orthorhombic Hf2Zr2H7O (space group Cmm2, #35), superlattice period 1 + 1 by PBE => average nearest-neighbor distance around Hf (CN = 8) 2.076 Å
hexagonal YGe2 (space group P6/mmm, #191) by PBEsol => density of states N(E) averaged over approximately E_F ± 0.4 eV 0.457 states/eV per atom
trigonal NiCu (space group P-3m1, #164) by PBE => formation energy 0.03 eV atom⁻¹
InScSTe2, sheet by PBE => calculated band gap E_g 0.27 eV